First-principles data

- Au4Si in C2221, orthorhombic: rMS-RPBEl density of states within about 0.2 eV of the Fermi level 0.113 states/eV per atom
- CsCrSe2 in R3m, rhombohedral: HSE06 magnetic moment 0.75 μB per atom